Simulation summary

Task: estimate the rVV10 result for In2ZrI6 in R-3.
Answer: incompressibility 16 GPa

Task: estimate the r2SCAN meta-GGA result for neutral antisite bromine on the thallium sublattice in Tl2PdBr4 in P4/mmm (28-atom cell).
Answer: total spin magnetic moment of the cell 1.907 μB and highest spin moment of any atom 0.838 μB

Q: What does DFT-LDA give for a neutral missing oxygen atom (next to 1 In and 2 Sn) in In2Ga2SnO8 in C2/m (39-atom cell, from the pure elements) (remark: doubtful: it includes the strain energy of another functional's geometry)?
A: The E_f is 4.3 eV.

Task: estimate the r2SCAN meta-GGA result for a neutral Ti-on-Cu antisite in Heusler TiCu2In in Fm-3m (32-atom cell).
Answer: N(E) within ~0.4 eV of EF 0.545 states/eV per atom

Task: estimate the SOGGA result for In3Ga2As2Sb3(11-20) surface in R3m (8.8 Å film) (remark: doubtful: it includes the strain energy of another functional's geometry).
Answer: surface energy σ 0.5 J/m^2

Task: estimate the DFT (PBEsol) result for La2Sc3 in R-3m.
Answer: lowest ω_opt(Γ) (< 0 if imaginary) 40.95 cm-1

Task: estimate the r2SCAN meta-GGA result for a sulfur substitutional on fluorine in Rb2CaZnF6 in Fm-3m (1 in 24).
Answer: average distance from the dopant site to its 2 nearest neighbors 2.403 Å and ΔV_atom/V_atom 3.917 %

Q: What does rMS-RPBEl give for Sc4Co3Ge in P4/mmm?
A: The N(E) within ~0.4 eV of EF is 0.352 states/eV per atom, the spin polarization P close to the Fermi level is 30.08 % and the highest spin moment of any atom is 1.096 μB.

Task: estimate the TASK result for a lithium substitutional on germanium in Ti5Ge3 in P6_3/mcm (16.7% Li).
Answer: N(E) within ~0.4 eV of EF 0.714 states/eV per atom

Task: estimate the DFT (PBEsol) result for Pt substituting for Ru in BaLaRu2Ge2 in P4mm (1 in 8).
Answer: N(E) within ~0.4 eV of EF 0.652 states/eV per atom

Task: estimate the mBEEF result for HfFePtAl(110) surface in F-43m (8.7 Å film).
Answer: WF 4.5 eV

Task: estimate the optB86b-vdW result for dinickel germanide in P-62m (remark: doubtful: it includes the strain energy of another functional's geometry).
Answer: E_f -0.3 eV per atom
Experimentally, Ni2Ge (Pnma) has a formation enthalpy of -111 kJ/mol.

Task: estimate the r2SCAN meta-GGA result for Pt3ZnSb2 in Cmcm.
Answer: unit-cell parameter a 12.06 Å, b 7.009 Å, cell length c 5.498 Å, density ρ 12.78 g/cm³, mean nearest-neighbour distance 2.666 Å and mean interatomic distance between antimony and its 6 nearest neighbouring atoms 2.719 Å

Q: What does BLYP give for CaRuSn(100) surface in P4/nmm (11.3 Å film)?
A: The WF is 3.3 eV.

Q: What does r2SCAN meta-GGA give for ZrMo2ReS8 in Pmm2?
A: The N(E) within ~0.4 eV of EF is 0.387 states/eV per atom.

Task: estimate the DFT (PBEsol) result for SrVAlS4 in P4/nbm.
Answer: G_VRH 16.24 GPa, aggregate Young's modulus Y (VRH) 42.57 GPa, elastic stiffness constant C11 61.42 GPa, elastic stiffness constant C12 19.68 GPa, elastic stiffness constant C13 19.72 GPa and elastic stiffness constant C33 104.2 GPa

Q: What does optB88-vdW give for Mg4VO5 in I4/m (remark: not the ground state)?
A: The magnetic moment is 0.3 Bohr magnetons per atom.

Q: What does HSE06 hybrid DFT give for the (100) surface of Co3Si in Pmmn (5.9 Å film)?
A: The WF is 4.6 eV.

Q: What does r2SCAN meta-GGA give for Na2AgTl3S6 in C2/m?
A: The directionally averaged hole effective mass (harmonic mean) is 0.488 m₀, the G_VRH is 17.18 GPa, the aggregate Young's modulus Y (VRH) is 46.17 GPa, the highest zone-center phonon frequency of the computed cell is 259.7 cm-1, the polycrystalline Poisson's ratio ν (Hill average) is 0.344 and the vL (polycrystal) is 3.431 km/s.

Q: What does MS1 give for a gallium substitutional on antimony in PdPt2Sb2 in R-3m (1 in 14)?
A: The N(E) within ~0.4 eV of EF is 0.382 states/eV per atom.

Q: What does r2SCAN meta-GGA give for ScAuAg(110) surface in I4mm (9.9 Å film)?
A: The surface energy σ is 1.2 J/m^2.

Task: estimate the r2SCAN meta-GGA result for In substituting for Mg in wurtzite MgTe in P63mc (1 in 18).
Answer: substitutional energy 2.1 eV

Q: What does r2SCAN meta-GGA give for Al substituting for B in Mo2FeB2 in P4/mbm (1 in 12)?
A: The substitutional energy is 2.6 eV.

Q: What does rev-vdW-DF2 give for the (100) surface of GaAl4N5 in I-4 (3.5 Å film)?
A: The EA is 5.1 eV.